DFT results

- one H atom captured by and sitting in an O vacancy of amorphous InGaZnO4, mean over sites: HSE06 (relaxed in HSE06) + transition-state theory with r2SCAN prefactors (remark: a learned potential made the glass; not checked against measurements; in r2SCAN it would probably ionise first at some sites) order of magnitude (log10) of the per-second rate of the lowest-barrier H hop among the metals at 100 °C, charge state +1 -12.0, order of magnitude (log10) of the per-second rate of the lowest-barrier H hop among the metals at 250 °C, charge state +1 -4.8, order of magnitude (log10) of the per-second rate of the lowest-barrier H hop among the metals at 400 °C, charge state +1 -0.7